formula; space group; system; functional; remark; A_iso(¹³C) [MHz]; ¹³C anisotropic hyperfine parameter b (A∥ = a + 2b) [MHz]; Voronoi spin population of the atom [electrons]
4H-SiC; -; S(C)-S(C) complex, 4H polytype, charge +1, spin 1/2, on the hexagonal site of C and the quasi-cubic site of C, about Cs symmetry, nucleus: C with 4 Si at 1.88 to 1.89 Å, 3.56 Å from the atom with the most spin, mean of 2 alike; DD-PBE0 on HSE06 geometries; -; 27.5; 0.23; 0.005
HfZrO₄; Pc; Sc(Hf)-C(O) complex, polar orthorhombic phase, Hf and Zr in alternate (001) planes, charge 0, spin 1/2, on the O site with 2 Hf and 1 Zr at a mean 2.11 Å, about C1 symmetry, nucleus: C with 1 O at 1.39 Å, 1 Hf at 2.23 Å, 1 Sc at 2.26 Å and 2 Zr at 2.36 to 2.60 Å, part of the defect and with the most spin; DD-PBE0 on HSE06 geometries; this charge is never the stable one; 36.8; 57.8; 0.596